Simulation summary

r2SCAN+rVV10 gives InMe3 adsorbed on Cu(100), with half a layer of Cl in fourfold hollows (c(2×2)) (non-dissociative adsorption, θ = 0.99 nm⁻²) a shortest In_ads–Cl_surf bond distance of 3.00 Å.